Computed values

crystal, symmetry, method, maximum local spin moment [Bohr magnetons]
Gd₂CuS₂Te₂O₁₄, P1̄, PBEsol, 6.871
Mg₂CuF₈, C2/m, AM05+U, 1.066